{"formula": "otherwise hydrogen-covered silicon (001)-(2×1) surface with SB steps in the nonrebonded configuration", "case": "reaction CH3* + H* → CH4(g) (recombinative desorption) at two neighbouring atoms of a step's edge (Si-CH3 and Si-H), 4.73 nm² cell", "xc": "rev-vdW-DF2//r2SCAN+rVV10", "remark": "not checked against measurements; a state with two lone dangling bonds may have a lower, spin-polarized form; its electronic state is in doubt", "energy of reaction to the separated products [eV]": 1.95, "energy change of reaction up to the adsorbed products [eV]": 1.81, "desorption energy of the gas-phase product [eV]": 0.14}
{"formula": "the reaction CH3CCH* → CH2CCH* + H* on Mo(110)", "xc": "rev-vdW-DF2", "remark": "not checked against measurements", "reaction energy for separately adsorbed reactants and products [eV]": 0.11}
{"formula": "Re(0001) + 3.8 Br nm⁻² (terrace)", "case": "etch step *ReBr + *Br → ReBr2(g) (the Re is an adatom, and takes Br from the terrace), 1.05 nm² cell", "xc": "rev-vdW-DF2//r2SCAN+rVV10", "remark": "not checked against measurements", "ΔE to the adsorbed final state, prior to desorption [eV]": 0.36, "ΔEr to the lowest-energy adsorbed product found [eV]": -0.09}
{"formula": "splitting of chemisorbed Al(C2H5)2Br into adsorbed Al(C2H5)2 and a bromine adatom on Al-terminated Al3Ta(110)", "xc": "rev-vdW-DF2", "remark": "this method puts whole depositions too far uphill", "reaction energy for separately adsorbed reactants and products [eV]": 0.40}
{"formula": "the reaction NHNH* → 2 NH* on Ru(10-15)", "xc": "optB88-vdW//rev-vdW-DF2", "remark": "not checked against measurements", "reaction energy for separately adsorbed reactants and products [eV]": -1.43}
{"formula": "a-Al2O3 with a surface OH coverage of 7.2 per nm²", "case": "reaction O-H* + Hf(NMe2)4 → O-Hf(NMe2)3* + HNMe2 (Hf(NMe2)4 = tetrakis(dimethylamido)hafnium) at a full inhibitor layer of ethanol (bound by EtOH + OH* → C2H5O* + H2O; 5.4 per nm²), 1.11 nm² cell", "xc": "HSE06-D3(BJ)//r2SCAN+rVV10", "remark": "not checked against measurements; a surface atom is drawn up, over an unknown barrier; one patch of a glass that a learned potential made; the slab has a lower form", "ΔE_rxn (separated reactants → adsorbed products) [eV]": -0.14, "ΔE, separated reactants → separated products [eV]": 0.07}
{"formula": "a-Si3N4 with 4.3 NH2/nm² and 4.3 NH/nm²", "case": "reaction NH2* + HCOOH → O2CH* + NH3, 1.16 nm² cell", "xc": "optB88-vdW//r2SCAN+rVV10", "remark": "not checked against measurements; its edge-sharing tetrahedra may be unusually reactive; one patch of a glass that a learned potential made; the slab has a lower form", "ΔE_rxn (separated reactants → adsorbed products) [eV]": -0.79, "ΔE, separated reactants → separated products [eV]": -0.47, "reaction energy between isolated reactants and isolated products, surface annealed [eV]": -0.61, "E_des of the gaseous product [eV]": 0.32}
{"formula": "CH3CCH2(a) → CH2CCH2(a) + H(a) on the Cu(111) facet", "xc": "RPBE//rev-vdW-DF2", "remark": "not checked against measurements", "reaction energy for separately adsorbed reactants and products [eV]": 0.62}
{"formula": "reaction CNH* → NH* + C* on N-terminated ε-TaN(10-11)", "xc": "RPBE//rev-vdW-DF2", "remark": "not checked against measurements", "reaction energy for separately adsorbed reactants and products [eV]": -0.64}
{"formula": "OH-terminated amorphous SiO2 (4.1 OH/nm²)", "case": "reaction O-H* + (O)2WCl3* → (O)3WCl2* + HCl (later ligand exchange; following O-H* + WCl5 → O-WCl4* + HCl and then O-H* + O-WCl4* → (O)2WCl3* + HCl; the grafted W is bonded to two O of the surface), 1.45 nm² cell", "xc": "HSE06-D3(BJ)//r2SCAN+rVV10", "remark": "not checked against measurements; may be largely strain; one patch of a glass that a learned potential made", "energy of reaction to the separated products [eV]": 1.22, "energy change of reaction up to the adsorbed products [eV]": 0.83, "desorption energy of the gas-phase product [eV]": 0.38}
{"formula": "conversion of H2O* and O* into 2 OH* on CoSi2(110) terminated by both cobalt and silicon", "xc": "rev-vdW-DF2", "remark": "not checked against measurements", "reaction energy for separately adsorbed reactants and products [eV]": -0.22}
{"formula": "the reaction Mo(cyclo[CCHCHCHCHCH])* → Mo* + cyclo[CCHCHCHCHCH]* on Si-terminated tetragonal MoSi2(112)", "xc": "rev-vdW-DF2", "remark": "this method puts whole depositions too far uphill", "reaction energy for separately adsorbed reactants and products [eV]": 1.58}
{"formula": "hydroxylated m-ZrO2(-111) surface (4.5 bridging OH/nm²)", "case": "reaction Si(nPr)(OMe)3 → Si(nPr)(OMe)2* + OMe* (Si(nPr)(OMe)3 = trimethoxy(propyl)silane), 1.33 nm² cell", "xc": "r2SCAN+rVV10", "remark": "not checked against measurements", "ΔE_rxn (separated reactants → adsorbed products) [eV]": -1.87}
{"formula": "SiCl3I_ad → SiCl2I_ad + Cl_ad on IrSi (011) (Si-terminated, axes b < a < c)", "xc": "rev-vdW-DF2", "remark": "not checked against measurements", "reaction energy for separately adsorbed reactants and products [eV]": -1.77}
{"formula": "dissociation of RhO(acac)* into Rh(acac)* and O* on Rh(211)", "case": "acac: acetylacetonate", "xc": "RPBE//rev-vdW-DF2", "remark": "this method puts whole depositions too far uphill", "reaction energy for separately adsorbed reactants and products [eV]": -0.20}
{"formula": "clean Si(001)-(2×1) surface, εxx = εyy = −3.0%", "case": "reaction C (second layer) + Si (top layer) → C (top layer) + Si (second layer) (direct exchange between the top two layers; the two bonded atoms swap places directly, with no adatom or vacancy to help), 2.22 nm² cell", "xc": "rev-vdW-DF2//r2SCAN+rVV10", "remark": "not checked against measurements; a bare dimer is flat rather than buckled in some state", "energy of reaction [eV]": -0.01, "best-site reaction energy to the product, among the sites sampled [eV]": -0.17}